When a shorted capacitor of wurtzite Zn0.67Mg0.33O (0001) between Ti(0001) electrodes (8 cation planes thick, ordered alloy with zigzag chains of the rarer cation, hcp Ti strained to fit the film, single domain) is calculated with r2SCAN+rVV10 (remark: not checked against measurements; an electrode reconstructed; an interface reacted; a band edge is near the Fermi level in r2SCAN+rVV10, so carriers may spill into the film), the normal component of the zero-field polarization for the geometry of the film's central layers, measured from the centrosymmetric layered hexagonal structure is 83.5 μC cm⁻² and the electric displacement D at the film center is 84.0 μC cm⁻².
We ran r2SCAN+rVV10 on the short-circuited Al/BaTiO₃/Al heterostructure (tetragonal P4mm film, all layers (001)-oriented) (16 cation planes thick, ending in TiO2 below and BaO above, fcc Al strained to fit the film, started as one domain, polarized toward the top interface, polarity named as it started) (remark: not checked against measurements; the film split into two opposed domains, so its polarization and field are only means; an electrode reconstructed; carriers spilled into the film in r2SCAN+rVV10, so barriers and fields reflect a pinned band edge, not the interface) and found that its Pz(E = 0) of the mid-film structure is -0.5 μC cm⁻².
When a tetragonal PbTiO₃(001) film (space group P4mm) between two short-circuited RuO₂-terminated SrRuO₃(001) electrodes (17 cation planes thick, ending in PbO, cubic perovskite SrRuO3 strained to fit the film, abrupt single-domain model, with La in place of all the outermost cations at its top interface, polarized away from the top interface, reached by spontaneous reversal from the opposite polarity) is calculated with r2SCAN+rVV10 (remark: not checked against measurements; carriers spilled into the film in r2SCAN+rVV10, so barriers and fields reflect a pinned band edge, not the interface), the Pz(E = 0) of the mid-film structure is 78.8 μC cm⁻².
We ran r2SCAN+rVV10 on a shorted capacitor of tetragonal (P4mm) PbTiO3 (001) between VN(001) electrodes (16 cation planes thick, ending in TiO2 below and PbO above, rock-salt VN strained to fit the film, abrupt single-domain model, polarized toward the top interface) (remark: not checked against measurements; the electrode is strained by up to 5.3%; carriers spilled into the film in r2SCAN+rVV10, so barriers and fields reflect a pinned band edge, not the interface) and found that its Pz(E = 0) of the mid-film structure is 90.3 μC cm⁻².
When an MFM capacitor at 0 V (ferroelectric: Pca21 Hf₀.₅Zr₀.₅O₂ (111), both electrodes: Pt (111)) (6 cation planes thick, ordered alloy, fcc Pt strained to fit the film, abrupt single-domain model, polarization counted from cubic fluorite, with 1 O removed for each outermost cation at its top interface, polarized toward the top interface) is calculated with r2SCAN+rVV10 (remark: not checked against measurements; an electrode reconstructed; the film became polar in the plane at an interface), the out-of-plane polarization Pz of the film's central structure, evaluated at zero field with cubic fluorite as the reference is 18.9 μC cm⁻², the electric displacement D at the film center is 15.8 μC cm⁻² and the out-of-plane strain at the film centre with respect to bulk constrained to the same in-plane lattice is 0.3 %.
When a wurtzite-phase Al₀.₈₆Sc₀.₁₄N (0001) layer between two grounded N-terminated WN (0001) contacts (film thickness: 8 cation planes, alloy order: zigzag minority-cation chains, electrodes: NiAs-type WN strained to the film, interfaces: abrupt, single domain) is calculated with r2SCAN+rVV10 (remark: not checked against measurements; an electrode reconstructed), the normal component of the zero-field polarization for the geometry of the film's central layers, measured from the centrosymmetric layered hexagonal structure is 124.3 μC cm⁻², the electric displacement D at the film center is 125.1 μC cm⁻² and the out-of-plane strain at the film centre with respect to bulk constrained to the same in-plane lattice is 0.1 %.
When a wurtzite Al₀.₆₇Sc₀.₃₃N(0001) capacitor with Ru(0001) electrodes under short-circuit boundary conditions (8 cation planes thick, ordered alloy with zigzag chains of the rarer cation, hcp Ru strained to fit the film, abrupt single-domain model, with 1 N added for each outermost cation at its top interface, polarized away from the top interface) is calculated with r2SCAN+rVV10 (remark: not checked against measurements), the normal component of the zero-field polarization for the geometry of the film's central layers, measured from the centrosymmetric layered hexagonal structure is 100.8 μC cm⁻², the electric displacement D at the film center is 98.2 μC cm⁻², the out-of-plane strain at the film centre with respect to bulk constrained to the same in-plane lattice is -0.6 % and the mean bulk cation–anion polar displacement along the out-of-plane direction is 0.50 Å.
When a wurtzite-phase Al₀.₈₆B₀.₁₄N (0001) layer between two grounded Mo-terminated MoN (0001) contacts (8 cation monolayers, ordered supercell with zigzag chains of the less abundant cation, NiAs-type MoN strained to match the film in-plane, single-domain) is calculated with r2SCAN+rVV10 (remark: not checked against measurements; the electrode is strained by up to 6.4%; an interface reacted), the normal component of the zero-field polarization for the geometry of the film's central layers, measured from the centrosymmetric layered hexagonal structure is 139.3 μC cm⁻², the electric displacement D at the film center is 139.8 μC cm⁻² and the out-of-plane strain at the film centre with respect to bulk constrained to the same in-plane lattice is 0.2 %.
We ran r2SCAN+rVV10 on a wurtzite Al₀.₆₇Sc₀.₃₃N (0001) film on a W(110) bottom contact and under an Al(111) top contact, electrodes shorted (8 cation planes thick, ordered alloy with zigzag chains of the rarer cation, bcc W and fcc Al strained to fit the film, abrupt single-domain model, polarized away from the top interface) (remark: not checked against measurements; an electrode reconstructed) and found that its normal component of the zero-field polarization for the geometry of the film's central layers, measured from the centrosymmetric layered hexagonal structure is 110.0 μC cm⁻², its electric displacement D at the film center is 111.4 μC cm⁻² and its out-of-plane strain at the film centre with respect to bulk constrained to the same in-plane lattice is 0.4 %.